Computed values

Calculations on a shorted metal-ferroelectric-metal structure of Pca2_1 ZrO2(111) with N-terminated MoN(0001) as top and bottom electrodes (6 cation planes thick, NiAs-type MoN strained to fit the film, abrupt single-domain model, polarization counted from cubic fluorite, at the interface that the polarization points toward) with r2SCAN+rVV10 (remark: not checked against measurements; an electrode reconstructed; the film became distorted at an interface) yield an O(film)–N(electrode) contacts per unit interface area of 4.4 per nm², a shortest contact distance between film O and electrode N atoms of 1.35 angstrom, a ⟨d⟩ of O(film)–N(electrode) contacts of 1.36 angstrom, a Zr(film)–N(electrode) contacts per unit interface area of 13.1 per nm², a shortest contact distance between film Zr and electrode N atoms of 2.29 angstrom and a ⟨d⟩ of Zr(film)–N(electrode) contacts of 2.48 angstrom.